- In₄AlN₅ (Cm, #8): Slack's formula on r2SCAN's elastic constants κL (Slack, 300 K) 3.5 W m⁻¹ K⁻¹